DFT results

Compound & Space group & Case & Method & Remark & Result \\
\hline
Bi3SbS3Te3 & Cm & neutral S vacancy (next to 3 Sb), 30-atom cell & HSE06+D3(BJ) & - & computed occupied-unoccupied gap 0.461 eV \\
LiBaInCl$_{6}$(11$\bar{2}$0) & #149 & t$_{film}$ = 9.9 Å & HSE06 & - & VBM depth below vacuum 8.23 eV \\
La$_{3}$GeS$_{2}$(010) & #71 & t$_{film}$ = 8.9 Å & HSE06 & - & vacuum work function 2.69 eV \\
Sr$_{2}$CaSnTe$_{4}$ & #10 & neutral vacant Sr site (Va$_{Sr}$) (site 1 of 2), periodic cell with 32 atoms & vdW-DF2 & doubtful & M$_{tot}$ per cell 0.308 μ_B; max. atomic spin moment m$_{s}$ 0.015 μ_B \\
Bi$_{2}$PoSe$_{2}$ & #160 & - & rVV10 & doubtful: the gap is so narrow that the bands may be inverted & conduction-band effective mass 0.33 m0 \\
Sr2Ag2ZrS5 & C2/m & (010) surface, 7.7 Å film & r²SCAN & - & VBM depth below vacuum 5.60 eV \\
TiSi2-type RuAl$_{2}$ & - & - & PBEsol+DMFT & - & largest local d moment surviving at long times in the paramagnet 0.007 μ_B; largest instantaneous d-shell moment m$_{inst}$ 1.405 μ_B \\
UBC (uranium borocarbide) & #63 & (100)-oriented surface, t$_{film}$ = 5.4 Å & r²SCAN & - & DOS near E$_{F}$ (about ±0.2 eV) 1.237 states/eV per atom \\